{"formula": "tetragonal CaAgCuSi2", "sg": "I-4m2, tetragonal", "case": "at 1.5 GPa", "xc": "r2SCAN+SOC", "DOS near E_F (about ±0.2 eV) [states/eV per atom]": 0.266}
{"formula": "monoclinic IrPtAl4", "sg": "C2/m, monoclinic", "xc": "optB88-vdW", "DOS near E_F (about ±0.2 eV) [states/eV per atom]": 0.272}
{"formula": "monoclinic Mg2AlGeP", "sg": "P2_1/m, monoclinic", "xc": "LAK", "DOS near E_F (about ±0.2 eV) [states/eV per atom]": 0.099}
{"formula": "Co3Al2Ge2", "sg": "Immm", "case": "+1% biaxial strain in the (100) plane, other dimensions held", "xc": "GGA-PBEsol", "DOS near E_F (about ±0.2 eV) [states/eV per atom]": 0.474, "total energy per atom referenced to zero strain [meV/atom]": 2.802, "mean biaxial stress (tension positive) [GPa]": 3.518}